DFT results

LDA run on CdBiO2Cl [P21/m] finished: formation energy from the elements = -1.29 eV/atom